In-Ga-Zn oxide (amorphous, 1:4:1 metal atomic ratio), In atom (bonded to 5 O; to 4 O without the defect; 3.30 Å from the defect) at interstitial H (charge +1; as a hydroxyl; nearest metals Ga at 2.4 Å, Ga at 2.6 Å, In at 2.6 Å, Zn at 2.8 Å and In at 3.3 Å) | HSE06 on r2SCAN geometries (remark: such values missed their lab check, which had only other elements; a learned potential made the glass; includes a lasting rearrangement of the glass) | C_Q(¹¹⁵In): -247 MHz
amorphous oxide of In and Zn in the atomic ratio 5:1, In atom (bonded to 4 O at 2.01 to 2.15 Å), pristine, quenched model 3 | HSE06 on r2SCAN geometries (remark: such values missed their lab check, which had only other elements; a learned potential made the glass) | C_Q(¹¹⁵In): -404 MHz
amorphous oxide of In and Ga in the atomic ratio 2:1, In atom (bonded to 6 O; 3.72 Å from the defect) at an O vacancy holding one H (charge +1; as H on metal; the missing O was bonded to 1 In and 2 Ga; nearest metals Ga at 1.9 Å, Ga at 2.5 Å, In at 2.6 Å, In at 2.9 Å and Ga at 3.6 Å) | LAK on r2SCAN geometries (remark: such values missed their lab check, which had only other elements; a learned potential made the glass) | C_Q(¹¹⁵In): 162 MHz
am-InGaZnO$_4$, In atom (with a share of the trapped electrons; neighbours O at 2.17, 2.18, 2.23 and 2.28 Å; nearest metal In at 2.90 Å; 1.86 Å from the defect) at an O vacancy holding one H (charge -1; as H on metal; the missing O was bonded to 2 In and 1 Zn; nearest metals In at 1.8 Å, In at 1.9 Å, Zn at 2.2 Å, Ga at 2.8 Å and Ga at 3.0 Å) | r²SCAN (remark: such values missed their lab check, which had only other elements; a learned potential made the glass; the structure isn't a minimum in HSE06; it may ionize in a larger cell; metals trap two of the electrons, and in HSE06 such forms are almost never as stable as charge +1) | C_Q(¹¹⁵In): 309 MHz | electric field gradient asymmetry parameter: 0.48